Simulation summary

At the SevenNet-l3i5 (machine-learned potential) level, Na2ScInI4Br2 in P-1 shows a lowest optical phonon frequency at Γ (imaginary shown as negative) of 29.99 cm^-1.
According to PET-OMAD-S (machine-learned potential), YTi2AlC in P4/mmm has an isotropic shear modulus μ (Hill approximation) of 81.23 GPa, an aggregate Young's modulus Y (VRH) of 197.1 GPa, an ω_max(Γ) of the simulation cell of 579.7 cm^-1, a Poisson's ratio (Voigt–Reuss–Hill average) of 0.213, a polycrystalline longitudinal sound velocity of 7.108 km/s and a transverse wave speed cT in a polycrystalline solid of 4.290 km/s.